First-principles data

crystal, system, functional, remark, result
free pair of neutral cesium and rhenium atoms, "lowest electronic state obtained, classical binary collision, repulsive part of the potential only, energy in the centre-of-mass frame", scalar-relativistic ωB97M-V, not checked against measurements, transport cross section at 100 eV 5.86 Å²; transport cross section at 300 eV 3.82 Å²; transport cross section at 1000 eV 2.19 Å²; transport cross section at 3000 eV 1.23 Å²
free pair of neutral bromine and tantalum atoms, "pair energy minus the sum of the isolated-atom energies, lowest state found", scalar-relativistic PBE0, not checked against measurements, energy relative to the separated atoms at R = 0.35 Å 8732.0 eV; energy relative to the separated atoms at R = 0.4 Å 5950.7 eV; energy relative to the separated atoms at R = 0.45 Å 4192.8 eV; energy relative to the separated atoms at R = 0.5 Å 3012.8 eV; energy relative to the separated atoms at R = 0.6 Å 1577.1 eV; energy relative to the separated atoms at R = 0.7 Å 876.3 eV
amorphous InGaZnO4 (cooled at 3 K/ps), "Zn atom (bonded to 4 O; 2.33 Å from the defect) at an O vacancy holding one H (charge +1; as H on metal; the missing O was bonded to 1 Ga and 2 Zn; nearest metals Ga at 1.5 Å, Zn at 2.0 Å, Zn at 2.6 Å, Ga at 2.9 Å and Ga at 2.9 Å)", r²SCAN, "not checked against measurements; a learned potential made the glass; includes a lasting rearrangement of the glass; without the cell's charged background, about 0.2 eV higher per unit of positive charge; with the core hole its sign may differ", "Zn 1s BE shift (initial state only) vs. mean Zn BE of the defect-free film 0.48 eV; initial-state contribution to the Zn 1s binding energy shift, referenced to the same atom with no defect present 0.43 eV"
single Pt atom on suspended single-layer InSe with one V_Se in the top face, -, rev-vdW-DF2 on r2SCAN+rVV10 geometries, the same calculation in r2SCAN+rVV10 missed its lab check, "binding strength at the deepest site, measured from the isolated atom (positive if bound) 6.73 eV; E_TS (through-sheet penetration, free atom = 0) -3.83 eV"